Calculated properties

With DFT (r2SCAN), we obtain for magnesium zirconium titanium nitride (MgZr2TiN) (P4/mmm) an average Bader charge of Mg of 1.42 e, an average Bader charge of Zr of 0.27 e, an average Bader charge of Ti of 0.31 e and an average Bader charge of N of -2.26 e.